[optB88-vdW] Rh4Zn3P (I4/mmm): density of states N(E) averaged over approximately EF ± 0.2 eV = 0.268 states/eV per atom
[DFT (PBEsol)] LiCaP (P63/mmc): bulk modulus B0 = 53 GPa